We ran r²SCAN+rVV10 on one H2O molecule in SiO2 glass (at one cell's bottleneck, centred 2.48 Å from the nearest atom of the undisturbed glass, closest contact H to O 1.86 Å, at the transition state) (remark: a learned potential made the glass; the gas only turns or shifts at the saddle; the barrier is only a lower bound for its path; one of the path's saddles is unconfirmed, so the barrier may be too low; the top is approximate, as no saddle converged) and found that its highest harmonic vibrational wavenumber of the guest in the rigid glass is 3840 cm^-1, its 2nd highest guest harmonic frequency in the frozen-host approximation is 3730 cm^-1, its 3rd highest guest harmonic frequency in the frozen-host approximation is 1610 cm^-1, its 4th highest harmonic eigenfrequency of the guest with the glass immobilised is 480 cm^-1, its 5th highest harmonic eigenfrequency of the guest with the glass immobilised is 300 cm^-1 and its 6th highest harmonic eigenfrequency of the guest with the glass immobilised is 260 cm^-1.